clean (110) surface of molybdenum, surface Mo atom (bonded to 10 Mo, and to 3 C of the adsorbate; 0.1 Å above the adsorbate-free surface's top heavy atom) beside reacted thiophene (rearranged), adsorbate coverage of 0.89 per nm² by RPBE ΔSCF on r²SCAN+rVV10 geometries (remark: its lab check passed, but had no case like this; other products may be lower) -> core-level Mo 3d5/2 binding energy (from the Fermi level, calibrated to one measured line) 227.78 eV, core-level Mo 3d5/2 binding-energy shift (relative to the substrate's own line) -0.12 eV